DFT results

We ran r2SCAN+rVV10 on a top Cd atom (originally bonded to 7 F) carrying 2 Br (the surface has 2 F fewer) on CdF2(111) (1.50 nm² cell) and found that its QTAIM charge of the Cd atom is 1.39 e, its summed ligand Bader charge is -1.04 e, its outward displacement of the Cd atom is 0.05 Å, its shortest bond length between the Cd atom and the surface is 2.30 Å and its residual coordination number of the Cd atom to the surface is 5.

When a Cd$_{\mathrm{Zn}}$ center in cubic ZnS is calculated with r2SCAN meta-GGA, the Bader charge of the Cd atom in charge state 0 is 0.92 e.